DFT results

ordered MoS1.2Se0.8 (space group Cm) was studied in r²SCAN+D3(BJ), where its formation energy per atom equals -0.9 eV/atom. PbSr4TeSe4 (space group I4/m) was studied in SevenNet-l3i5 (machine-learned potential), where its formation energy per atom equals -1.7 eV/atom. Sn2Cu2PdAg3 (space group Amm2) was studied in DFT-LDA, where its formation energy per atom equals -0.1 eV/atom. In experiments on NiAl (Pm-3m), the formation enthalpy is -0.6136 eV/atom (cubic, 298 K). Within RPA@r²SCAN, B2 nickel monoaluminide is found to have a formation energy per atom of -0.6 eV/atom. Within HSE06 hybrid DFT, B3N2As (space group P3m1) (remark: doubtful: it includes the strain energy of another functional's geometry) is found to have a formation energy per atom of -0.2 eV/atom. ordered AgInSe1.5Te0.5 (space group C2) was studied in PBEsol+D3, where its formation energy per atom equals -0.3 eV/atom. NiPd2V (space group P4/mmm) was studied in RPA@r²SCAN, where its formation energy per atom equals -0.1 eV/atom. ordered Cd0.75Hg0.25SbAs0.75P0.25 (space group R3m) was studied in r2SCAN meta-GGA, where its formation energy per atom equals 0.1 eV/atom.